1. wurtzite AlN, N monovacancy adjacent to Ca replacing Al, charge -1, spin 1/2, about C1 symmetry, nucleus: N with 4 Al at 1.91 to 1.92 Å and 1 Ca at 2.95 Å, 1.92 Å from the atom with the most spin: r2SCAN on HSE06 geometries ¹⁴N nuclear quadrupole coupling constant 0.16 MHz, integrated spin magnetization in the atom's Voronoi volume 0.050 electrons
2. beta-Si₃N₄, Ti replacing Si adjacent to Si on the N site, charge +2, spin 3/2, on the N site with 3 Si at a mean 1.74 Å, about Cs symmetry, nucleus: N with 3 Si at 1.72 to 1.76 Å, 3.34 Å from the atom with the most spin, mean of 2 alike: r2SCAN on HSE06 geometries (remark: the ground state is unsure) ¹⁴N nuclear quadrupole coupling constant -2.32 MHz, integrated spin magnetization in the atom's Voronoi volume 0.041 electrons
3. hexagonal GaN, P replacing N adjacent to Be replacing Ga, charge 0, spin 1/2, about Cs symmetry, nucleus: N with 1 Be at 1.74 Å and 3 Ga at 1.94 to 1.97 Å, 3.02 Å from the atom with the most spin: r2SCAN on HSE06 geometries (remark: the sign means little, as η is near 1) ¹⁴N nuclear quadrupole coupling constant -0.89 MHz
4. BN [F-43m], Fe on B's site, charge 0, spin 5/2, about Td symmetry, nucleus: N with 4 B at 1.54 to 1.57 Å, 3.98 Å from the atom with the most spin, mean of 12 alike: r2SCAN on HSE06 geometries ¹⁴N nuclear quadrupole coupling constant -0.33 MHz, integrated spin magnetization in the atom's Voronoi volume 0.014 electrons